r²SCAN+rVV10 predicts that In-substituted m-phase HfO₂ (P21/c) with an In cation fraction of 12.5% and a compensating O-vacancy fraction of 3.12% (unstressed, disorder represented by a single Hf₂₈In₄O₆₂ quasirandom cell) has a Z*(In), mean of 3.52 e, a Z*(Hf), mean of 5.07 e and a Z*(O), mean of -2.52 e.